Computed values

Sc11ThN12 (C2/m, No. 12) by r2SCAN meta-GGA => enthalpy of formation -2.1 eV atom⁻¹
Rb2TlPt3Ir3B7N7Te12 (P3) by r2SCAN+rVV10 => enthalpy of formation -0.8 eV atom⁻¹
CuGe12Si16P3 (P1, No. 1) by r2SCAN+rVV10 => enthalpy of formation 0.0 eV atom⁻¹
YNi3 (I-42d, No. 122) by r2SCAN meta-GGA => enthalpy of formation -0.3 eV atom⁻¹
LuScC (R3) by r2SCAN meta-GGA => enthalpy of formation -0.5 eV atom⁻¹
NaSn2As2 (R-3m, No. 166) by r2SCAN meta-GGA => enthalpy of formation -0.3 eV atom⁻¹
Mg27Te23S4 (F-43m, No. 216) by r2SCAN+rVV10 => enthalpy of formation -1.1 eV atom⁻¹
FeIr(BO3)2 (R-3, No. 148) by r2SCAN+U => enthalpy of formation -1.9 eV atom⁻¹